Crystal	Space group	Case	Functional	Remark	Result
surface reaction RuCl$_2$* + H* ⟶ RuCl* + HCl* on the Al/Ru-terminated RuAl(110) slab	-	-	RPBE//rev-vdW-DF2	this method puts whole depositions too far uphill	ΔE$_r$ (each adsorbed species calculated separately) 1.11 eV
NbAs	I41md	free-standing 1.73 nm thick (100) film, 10 atomic layers	PBEsol + non-self-consistent spin-orbit coupling on rescaled r2SCAN geometries	functionals differ widely on its moments	density of states at the Fermi level 0.401 states/(eV atom)
antipolar orthorhombic (Pbca) Hf0.5Zr0.5O2 with S on 6.25% of the anion sites	-	no applied stress, one SQS realization with cell contents Hf$_{16}$Zr$_{16}$O$_{60}$S$_4$	HSE06 on r2SCAN+rVV10 geometries	not checked against measurements	ΔE vs. Pca2_1 -12.7 meV per formula unit
a-SiO$_2$ on a-InGaZnO$_4$ (model 2)	-	Si atom (bonded to 4 O at 1.58 to 1.77 Å; 3.1 Å from the defect's centre; 5.5 Å into the amorphous SiO2 from the interface) at an O vacancy with added H (charge +3; 4.6 Å into the amorphous SiO2 from the interface) in a stack	r2SCAN ΔSCF on HSE06 geometries	atoms' shifts narrowly missed their lab check; one small model of the interface; includes a wider rearrangement of the stack; atoms move off their sites; the passivant doesn't stay bonded at the defect; the frozen core made Si's shifts 12% too large in test molecules	Si 2p chemical shift from the average binding energy in the bulk-like region of the amorphous SiO$_2$ in the absence of the defect 2.67 eV
Ta-doped Σ9 (114)[1$\bar{1}$0] symmetric tilt grain boundary of fcc Ir	-	solute coverage of one atom per 1.25 nm²	PBEsol	only its sign in r2SCAN was checked against measurements; the parted cell's thin grains changed as it relaxed	Rice-Wang strengthening energy per solute atom (positive = strengthening, negative = embrittling), solute left at its as-cleaved site 0.70 eV
subsurface N_i beneath Co/Si-terminated CoSi(100)	-	areal nitrogen concentration 1.3 nm⁻², lowest-energy configuration with the atom in the first 2.15 Å below the surface	RPBE on rescaled rev-vdW-DF2 geometries	the same calculation in rev-vdW-DF2 missed its lab check on pure metals	ΔE vs. N(ads) 1.71 eV
GaSb	F-43m	under a constant hydrostatic pressure of 8 GPa, in shear on (111) along [11-2], other stresses relaxed, stress and strain counted from the hydrostatic state	r2SCAN	-	strain enthalpy at 1.4% shear strain 0.5 meV/atom; strain enthalpy at 3.5% shear strain 2.8 meV/atom; strain enthalpy at 7% shear strain 10.9 meV/atom; strain enthalpy at 10.5% shear strain 23.3 meV/atom; strain enthalpy at 14% shear strain 39.0 meV/atom; strain enthalpy at 17.5% shear strain 56.9 meV/atom
SiHI2 adsorbed on Si-terminated PtSi(011) (axes b < a < c) precovered with 4.4 PF3 per nm²	-	slab area 1.58 × 10⁻¹⁴ cm² per cell	rev-vdW-DF2	the layer rearranges into a lower form than its reference; an adsorbed state may be short-lived; the search may have missed a lower arrangement of the layer	total net Bader charge summed over the adsorbate atoms 0.11 e; work-function difference between the surface with and without the adsorbate -0.32 eV; highest-frequency harmonic mode of the adsorbate 2168 cm-1
(100) surface of HfF$_4$	-	ligand transfer F* + BF2Cl → Cl* + BF3, which hands Cl to a top Hf atom (originally bonded to 6 F), periodic surface cell, 1.52 nm² in area	r2SCAN+rVV10	-	ZPVE correction to the activation barrier from the adsorbed state 0.00 eV; ΔZPE‡ (separated reactants → TS) 0.04 eV; ΔZPE_ads (before reaction) 0.04 eV; change in zero-point energy from the separated reactants to the separated products 0.02 eV
gaseous SiOF2	-	name: difluorooxosilicon	binary-encounter-Bethe (BEB) theory on G0W0 levels//ωB97X-D3(BJ)	not checked against measurements	electron energy at which the ionization cross section peaks 102 eV
one Li atom on unsupported 1H-MoS$_2$ monolayer at 6% biaxial tensile strain with a closest pair of S vacancies split between the two faces	-	-	HSE06+rVV10 on r2SCAN+rVV10 geometries	not checked against measurements	E$_b$ for penetration through the sheet, from the landing site 0.00 eV
Si(100)-(2×1) with 0.5 ML OH and 0.5 ML H (one of each on every dimer, OH all on one side of the row)	-	band of the Hf-N stretch of N bonded to two C and Hf (3 modes per cell) at the reacting site after the step O-H* + Hf(NEtMe)4 → O-Hf(NEtMe)3* + HNEtMe, computational cell 1.2 nm² in area	rev-vdW-DF2	the product may have lower forms	intensity-weighted harmonic frequency ΣI_iω_i/ΣI_i 541 cm-1
amorphous Ga$_2$O$_3$ (a-Ga$_2$O$_3$)	-	17 O atoms (those within 4 Å of the defect) at an O vacancy holding one H (charge +1; as H on metal; the missing O was bonded to 3 Ga; nearest metals Ga at 1.8 Å, Ga at 2.1 Å, Ga at 2.4 Å, Ga at 3.2 Å and Ga at 3.5 Å)	r2SCAN	not checked against measurements; a learned potential made the glass; without the cell's charged background, about 0.2 eV higher per unit of positive charge	initial-state ⟨E$_B$(defect) − E$_B$(no defect)⟩ for the O 1s level of the same atoms 0.12 eV
4H-SiC	-	Hg at the Si position, 4H polytype, charge +1, spin 3/2, on the hexagonal site of Si, about C3v symmetry, nucleus: Si with 4 C at 1.86 to 1.88 Å, 1.86 Å from the atom with the most spin, mean of 3 alike, the higher in isotropic coupling's size of 2 such	r2SCAN on HSE06 geometries	-	atomic spin population (Voronoi partitioning) 0.007 electrons
a Si dangling bond (backed by three C) near the interface of nitrided SiO2 on the polar faces of 4H-SiC	-	0.7 Å into the 4H-SiC from interface 1, the Si face, (0001), of 4H-SiC against nitrided SiO2, total charge 0, reaction: Si-H + HF → Si-F + H2	r2SCAN	one path at one site in one model; the products have a lower arrangement; only H's modes are counted; not checked against measurements	ZPE correction to the forward barrier (H) -0.129 eV; zero-point energy correction to the forward activation energy, with deuterium -0.091 eV; ZPVE correction to the reverse reaction barrier with H -0.006 eV; ΔZPE‡_rev (D) -0.004 eV; zero-point vibrational energy (ZPVE) correction to the energy of reaction, with H -0.123 eV; difference in zero-point energy between products and reactants, with deuterium -0.087 eV
hydroxyl-covered (0001) face of alpha-Al$_2$O$_3$ bearing 15.3 bridged OH groups per square nanometre	-	Si atom (in a molecule with no bond to the surface; bonded to O and 3 C) of intact adsorbed SiMe3(OMe), surface coverage 0.73 nm⁻²	PBEsol ΔSCF on r2SCAN+rVV10 geometries	not checked against measurements	core-level Si 2p3/2 binding-energy shift (relative to Si bonded to O and 3 C in gaseous SiMe3(OMe)) -0.58 eV
α-cristobalite SiO$_2$(101) surface with 4.9 F atoms per nm²	-	one impact of a neutral 25 eV Ar atom, impinging normally, impact parameters 0.67 Å (F, 0.9 Å above the top) and 1.21 Å (Si, 0.6 Å below the top), slab 0 K	r2SCAN+rVV10 on r2SCAN geometries	not checked against measurements; one trajectory, not a mean	E(relaxed slab) + E(departed species at rest) − E(initial slab) − E(free projectile) 3.25 eV
one adsorbed N atom on an Hf(0001) substrate	-	-	RPBE	the same calculation in r2SCAN+rVV10 missed its lab check on barriers; the program warned about an electronic state; the slab's magnetism may be an artefact	activation energy for adatom hopping along the easiest direction 1.020 eV
clean TiN(100)	-	C atom (in C2H6Ga; bonded to 3 H and Ga; one of 2 alike) of the adsorbed product of the step GaMe3 → GaMe2* + Me*, surface coverage 0.86 nm⁻²	PBEsol ΔSCF on r2SCAN+rVV10 geometries	not checked against measurements; the program warned about the relaxation's electronic state; the product may have lower forms	work-function-corrected C 1s BE shift (adsorbate-free surface Φ added) relative to C coordinated to 3 H and one Ga in trimethylgallium (TMG) vapor -2.69 eV
the reaction MoH2Cp2(g) + 4 SiCl4(g) + 4 H2(g) → MoSi2(s) + 2 cyclo[CH(SiCl3)CHCHCHCH](g) + 10 HCl(g)	-	-	RPBE//rev-vdW-DF2	this method missed its lab check, putting depositions too far uphill	reaction energy (electronic) 5.51 eV; reaction free energy ΔG(T = 200 °C, p$_i$ = 1 bar for each gas) 3.03 eV; reaction free energy ΔG(T = 300 °C, p$_i$ = 1 bar for each gas) 2.51 eV; reaction free energy ΔG(T = 400 °C, p$_i$ = 1 bar for each gas) 2.00 eV
fluorinated (111) surface of bixbyite Y$_2$O$_3$ (9.3 F per nm²)	-	etch step *YF3 + HF(g) → *YF3-F + H (on 1 O), where F is shared with Y (HF splitting its H-F bond), simulation box with 1.94 nm² in-plane area	r2SCAN+rVV10	the surface has many forms, and lower ones may exist	change in zero-point energy from the adsorbed reactant to the transition state 0.01 eV; zero-point correction to the barrier measured from the separated reactants 0.07 eV; zero-point vibrational energy (ZPVE) correction to the pre-reaction adsorption energy 0.06 eV; ZPE correction to the reaction energy (separated reactants → product) 0.11 eV
Ga segregated at the Σ5 (310)[001] symmetric tilt grain boundary in bcc Mo	-	solute coverage of one atom per 0.78 nm²	r2SCAN	only its sign was checked against measurements	change in Griffith work of interfacial separation per solute atom (Rice-Wang, negative if embrittling), solute at the energetically preferred site on either fracture surface -1.42 eV; change in work of separation per unit area (solute at its most stable site on either fracture surface) -0.29 J/m²
rutile SnO$_2$	-	Ir at the Sn position, ground-state configuration in each charge state	DD-r2SCAN	not checked against measurements	relaxation volume for q = +2, E$_F$ at the VBM -4.9 Å^3; V$_{rel}$ (q = +2, E$_F$ = CBM) 12.3 Å^3
gaseous NC4H8	-	name: the neutral radical of the pyrrolidino ligand	G0W0@ωB97X-D3(BJ)//ωB97X-D3(BJ)	not checked against measurements	binding energy of occupied level 1, counted from the highest, with levels of like energy grouped 9.4 eV; binding energy of occupied level 2, counted from the highest, with levels of like energy grouped 9.8 eV; binding energy of occupied level 3, counted from the highest, with levels of like energy grouped 10.4 eV; binding energy of occupied level 4, counted from the highest, with levels of like energy grouped 12.2 eV; binding energy of occupied level 5, counted from the highest, with levels of like energy grouped 12.5 eV; binding energy of occupied level 6, counted from the highest, with levels of like energy grouped 13.3 eV
orthorhombic Hf$_{0.5}$Zr$_{0.5}$O$_2$(100) slab supported on non-crystalline SiO$_2$	-	O atom (bonded to 1 Si at 1.58 Å and 1 Hf at 2.07 Å with an angle of 97°; 4.7 Å from the defect's centre; 0.5 Å into the amorphous SiO2 from the interface) at an O vacancy (charge 0; 3.0 Å into the orthorhombic Hf0.5Zr0.5O2 from the interface) in a stack	r2SCAN ΔSCF on HSE06 geometries	atoms' shifts narrowly missed their lab check; one small model of the interface; the alloy is an ordered stand-in	ΔE$_B$(O 1s) relative to the same atom in the defect-free system 0.00 eV
CH$_3$Cl* → CH$_3$* + Cl* on Al/Cu-terminated η2-CuAl(001) (axes b < c < a)	-	-	optB88-vdW//rev-vdW-DF2	not checked against measurements	ΔE$_r$ (each adsorbed species calculated separately) -2.32 eV
amorphous indium gallium oxide with an atomic In:Ga ratio of 1:2	-	O atom (neighbours Ga at 1.78 Å (which has 4 O), In at 2.11 Å (5 O), In at 2.15 Å (6 O); 2.78 Å from the defect) at an O vacancy holding one H (charge +1; as H on metal; the missing O was bonded to 3 Ga; nearest metals Ga at 1.6 Å, Ga at 2.8 Å, Ga at 2.9 Å, In at 3.1 Å and Ga at 3.5 Å)	LAK on r2SCAN geometries	such values missed their lab check; a learned potential made the glass	¹⁷O QCC (C_Q) 4.41 MHz; EFG asymmetry parameter η 0.78
O interstitial close to the Si(001)/Si$_2$N$_2$O interface	-	1.8 Å deep in the Si from interface 2, bonds to 2 Si at charge 0 vs. 2 Si at charge -2	HSE06	one site in one model; a metastable level; this method missed its lab check	-1/-2 CTL with respect to the VBM of Si 0.66 eV; E$_{CBM}$(Si) − ε(-1/-2) 0.47 eV; trap energy E$_T$ − E$_V$ for the -1/-2 transition, with respect to the a-Si$_2$N$_2$O valence band 2.45 eV; (-1/-2) charge transition level below the CBM of amorphous Si$_2$N$_2$O 2.56 eV
wurtzite GaN	P6$_3$mc, no. 186	complex of a Ga vacancy defect and Mn at the Ga position, charge +2, spin 5/2, about Cs symmetry, nucleus: Ga with 4 N at 1.92 to 2.00 Å, 3.17 Å from the atom with the most spin, mean of 2 alike	PBEsol on HSE06 geometries	a state with opposed spins is lower; the ground state is unsure; not a gapped ground state in this method; the isotropic part lacks core polarization	Fermi contact term for ⁶⁹Ga 12.0 MHz; axial hyperfine coupling constant b of ⁶⁹Ga (with A∥ = a + 2b) 1.09 MHz
gas-phase insertion NbH3Cp2 + SiCl2 → NbH2(SiHCl2)Cp2	-	-	ωB97M-V//ωB97X-D3(BJ)	this method missed its lab check on activation energies	298 K activation enthalpy for the singlet channel measured from the separated-reactant asymptote -31.2 kJ/mol
Ge/MgO(100) (single adatom, bare surface)	-	-	r2SCAN+rVV10	-	d$_{TS}$(ad–O), shortest, lowest-barrier hop 2.19 Å; h$_{TS}$ of the easiest hop (zero at the clean surface's outermost atom) 1.89 Å; net Bader charge at the saddle point of the lowest-energy hopping path -0.20 e; adatom spin moment magnitude (Hirshfeld) at the lowest-barrier hopping saddle point 0.00 μ_B
unsupported 6-cation-layer (111) slab cleaved from ferroelectric o-Hf$_{0.5}$Zr$_{0.5}$O$_2$ (Pca21)	-	polar axis c, Hf and Zr in alternate planes, with 1 × (OH⁻ added on the positive face and H⁺ added on the negative face), doped with 1 Sr for Hf and 1 O vacancy per 45 Å² cell, dopants in the outermost cation layer at the polarization's negative face	r2SCAN on r2SCAN+rVV10 geometries	not checked against measurements; includes a lasting rearrangement of the host; sensitive to the arrangement of H	doping-induced shift of the vacuum level at the positive polar face relative to that at the negative polar face 0.82 eV